DFT results

1. ABC-type thermal ALD of Ru on Ru(0001) (A = RuH2(PF3)4, B = NH3, C = H2), doses: 10 Pa for 2 s then 100 Pa for 10 s then 100 Pa for 10 s, with 5 s purges: a mean-field microkinetic model on r²SCAN+rVV10//rev-vdW-DF2 (worse than guessing on published processes) (remark: this model missed its lab check; unlimited, CVD-like growth from an endless supply of gas; the precursor alone deposits more if its residues can form a compound) net growth per cycle of ruthenium at a deposition temperature of 400 °C 0.38 atoms/nm²